Calculated properties

compound & system & functional & remark & transition level above valence band of bixbyite In2O3 (+2/+1) [eV] & transition level above valence band of bixbyite In2O3 (+1/0) [eV] \\
\hline
O vacancy near the interface of amorphous Al2O3 on cubic bixbyite In2O3(001) & at a depth of 7.3 Å from interface 1 in bixbyite In2O3 & HSE & one site in one model; one charge is only metastable; this method missed its lab check & 2.66 & 2.72 \\